We ran rev-vdW-DF2 on the surface reaction between Zn(C2H5)2F* and WF5* giving W(C2H5)F5* and Zn(C2H5)F* on tungsten (110) (remark: a reactant or product has no intact minimum; further bonds break past the saddle) and found that its transition-state Zn–C bond length for the bond being broken is 2.46 Å, its C-W bond length in the transition state (forming bond) is 2.62 Å, its TS imaginary mode frequency with a frozen slab (absolute value) is 341 cm⁻¹, its Q_ads^TS (Bader, net) is -2.08 e and its ZPE(TS) − ZPE(reactant state) is -0.01 eV.

We ran rev-vdW-DF2 on splitting of Zn(C2H5)2* into co-products Zn(C2H5)* and C2H5* on the (111) face of iridium (remark: it probably has a faster way to split; further bonds break past the saddle) and found that its transition-state Zn–C bond length for the bond being broken is 2.75 Å, its TS imaginary mode frequency with a frozen slab (absolute value) is 49 cm⁻¹, its Q_ads^TS (Bader, net) is 0.23 e and its ZPE(TS) − ZPE(reactant state) is -0.01 eV.

When the decomposition of Zn(C2H5)* to Zn* + C2H5* over Co(0001) is calculated with rev-vdW-DF2, the transition-state Zn–C bond length for the bond being broken is 2.17 Å, the TS imaginary mode frequency with a frozen slab (absolute value) is 131 cm⁻¹, the Q_ads^TS (Bader, net) is 0.03 e and the ZPE(TS) − ZPE(reactant state) is -0.06 eV.